Within r²SCAN, Sb4O5 (I-4m2) is found to have an average volume per atom of 21.2 Å3/atom.
Within r²SCAN, Mo3Hf3SiSb2 (P-62m) is found to have a total magnetic moment per atom of 0.00 μB/atom.
cubic WMgPb2O6 was studied in HSE06, where its computed band gap equals 3.57 eV.
Within r2SCAN+rVV10, LaBF6 (P21) is found to have a total magnetic moment per atom of 0.00 μB/atom.
Ru3TmB2 (P6/mmm) was studied in r²SCAN, where its mean linear thermal expansion coefficient at 300 K within the full quasi-harmonic approximation (r2SCAN) equals 10.6 ×10⁻⁶ K⁻¹ and its fraction of the positive contribution to thermal expansion canceled by modes with negative Grüneisen parameters at 300 K (r2SCAN) equals 0.0 %.
K2CN2 (C2/m) was studied in r²SCAN (remark: without LO-TO splitting), where its top zone-centre optical mode equals 2012 1/cm.
BeTiSi (P4/nmm) was studied in r²SCAN, where its computed band gap equals 0.00 eV.
NaRbS (P4/nmm) was studied in DD-RSH-CAM with spin-orbit coupling, where its computed band gap equals 4.73 eV.
Within HSE06, Ga4ZnMgN4 (P-3m1) is found to have a formation enthalpy of -0.33 eV/atom.
Within a calculation of effective masses (r2SCAN on HSE06's structure, without spin-orbit coupling), LuSr2SbO6 (P21/c) is found to have an energy separation between the VBM and the opposite-spin valence band edge of 0.00 eV.
Within r2SCAN+rVV10, ThTe2I2 (C2/m) is found to have a density ρ of 6.14 g/cm3, an E_hull (compound itself excluded from the hull) of -10 meV per atom and an energy of cohesion of 4.02 eV/atom.
CdBiSe (R-3m) was studied in r2SCAN+rVV10, where its total magnetic moment per atom equals 0.00 μB/atom.
AuKO2 (Cmcm) was studied in HSE06, of the electrons alone, at long wavelengths, where its optical anisotropy Δn equals 0.675 and its real part of the refractive index equals 1.793.
Within r²SCAN, USrO4 (Cmmm) (temperature: 300) is found to have a κ-weighted median phonon MFP (r2SCAN, BTE, 300 K) of 15.9 nm.
Within GGA-PBE, Cu3Au-type PtMn3 is found to have a density ρ of 11.59 g/cm3, an E_hull (compound itself excluded from the hull) of 35 meV per atom, an energy of cohesion of 4.52 eV/atom and a total density of states (TDOS) at E_F of 0.73 per eV per atom.
As2S3 (C2) was studied in r2SCAN+rVV10, where its density ρ equals 3.40 g/cm3, its E_hull (compound itself excluded from the hull) equals 9 meV per atom and its energy of cohesion equals 3.23 eV/atom. Measurements on As2S3 (phase not stated) find a density of 3.43 g/cm³ (300 K) and a cohesive energy of 3.32 eV per atom (heats of formation).